When ZnGaPS [R3m] is calculated with GGA-PBEsol, the softest optical mode frequency at q = 0 (negative if unstable) is 70.13 cm-1.

We ran GGA-PBEsol on tetragonal LaRhGe3 [I4mm, no. 107] ((110) biaxial strain, ε = -2.4%) and found that its V/N is 19 Å3/atom.

When fluorite-type PtSn2 ((001) biaxial strain, ε = -2.4%) is calculated with GGA-PBE, the softest optical mode frequency at q = 0 (negative if unstable) is 125.4 cm-1.

We ran GGA-PBEsol on rhombohedral ordered Sc0.75Ga0.25N [R-3m, no. 166] ((0001) biaxial strain, ε = -1.2%) and found that its unit-cell parameter a is 3.099 angstrom, its length of lattice vector c is 30.43 angstrom, its calculated density is 5.129 g cm⁻³, its average nearest-neighbor distance ⟨dNN⟩ is 2.184 angstrom, its minimum distance from Sc to its nearest neighbors is 2.198 angstrom and its longest Sc–neighbour distance in the first coordination sphere is 2.216 angstrom.

We ran SCAN on tetragonal Sr2RuSnO6 [P4/mmm, no. 123] (at a pressure of 2 GPa) (remark: not the ground state) and found that its N(E) within ~0.2 eV of EF is 0.187 states/eV per atom.

We ran rSCAN on orthorhombic Nb3WS8 [Cmmm, no. 65] (at a pressure of 6 GPa) and found that its N(E) within ~0.4 eV of EF is 0.535 states/eV per atom.

We ran HSE06@PBE on GeSi5N8 [Pm] (-2.25% biaxial strain in the (100) plane) and found that its theoretical minimum direct energy gap is 6.134 eV.

We ran GGA-PBE on trigonal BaSi2 [P-3m1, no. 164] (under +4.5% shear between [11-20] and [0001]) and found that its softest optical mode frequency at q = 0 (negative if unstable) is 118.2 cm-1.

When rhombohedral Sn5C3Ge2 [R3m, no. 160] (at a pressure of 2.5 GPa) is calculated with RPBE, the V/N is 21 Å3/atom.

We ran GGA-PBE on cubic YHF [F-43m, no. 216] (at a pressure of 8 GPa) and found that its softest optical mode frequency at q = 0 (negative if unstable) is 332.1 cm-1.

When monoclinic ordered Ta1.5Nb0.5O5 [Pm, no. 6] is calculated with GGA-PBEsol, the theoretical minimum direct energy gap is 2.375 eV.

We ran SevenNet-l3i5 (machine-learned potential) on CaBe2CS [P3m1] (+3.6% biaxial strain in the (0001) plane) and found that its softest optical mode frequency at q = 0 (negative if unstable) is 158.0 cm-1.

When hexagonal NiCu [P-6m2, no. 187] is calculated with r²SCAN, the avg. Fermi velocity vF is 3.919 10⁵ m/s.

We ran r²SCAN on tetragonal PbTiO3 [P4mm, no. 99] (at a pressure of 4 GPa) and found that its volume change is -6.098 %.

When Ba3BVO7 [P63mc] is calculated with PBE+U, the highest spin moment of any atom is 0.000 μ_B.

When monoclinic In5AlSb6 [Cm, no. 8] is calculated with BLYP, the formation energy is -0.3 eV/atom.

When monoclinic PdIrCo4Pt2 [P2/m, no. 10] is calculated with r²SCAN, the magnetization M is 1.2 μB per atom.

When trigonal Na2LiClBr2 [P3m1, no. 156] is calculated with HSE06@PBE, the theoretical minimum direct energy gap is 5.385 eV.

We ran GGA-PBE on rhombohedral ordered Mg0.6Zn0.4O [R-3m, no. 166] (at a pressure of 4 GPa) and found that its unit-cell parameter a is 3.005 angstrom, its length of lattice vector c is 36.81 angstrom, its calculated density is 4.908 g cm⁻³, its average nearest-neighbor distance ⟨dNN⟩ is 2.117 angstrom, its minimum distance from O to its nearest neighbors is 2.099 angstrom and its longest O–neighbour distance in the first coordination sphere is 2.152 angstrom.

When MgLa6Zn [P4/mmm] is calculated with PET-OMAD-S (machine-learned potential) (remark: without LO-TO splitting), the highest-frequency Γ mode without LO–TO splitting is 180 cm-1.

When rhombohedral TaZrCN [R3m, no. 160] is calculated with GGA-PBEsol, the V/N is 11 Å3/atom.

We ran PBE+D3(BJ) on In4SbBi3 [I4mm] and found that its V/N is 29 Å3/atom.

We ran LDA on hexagonal ordered AlTe0.5Se0.5 [P6_3mc, no. 186] and found that its bulk elastic modulus is 29 GPa.

We ran MACE-MPA-0 (machine-learned potential) on orthorhombic ordered Ba0.5Sr0.5ZrO3 [Amm2, no. 38] (remark: without LO-TO splitting) and found that its highest-frequency Γ mode without LO–TO splitting is 748 cm-1.